Computed values

| crystal | system | method | largest sheet-atom displacement [Å] | total magnetization [μ_B] |
|---|---|---|---|---|
| isolated Cl<sub>2</sub> molecule on an unsupported h-BN monolayer containing a 13-atom pore (three rings around one B) with one H on each of the 9 rim atoms | at the physisorption minimum | r2SCAN+rVV10 | 0.08 | 0.00 |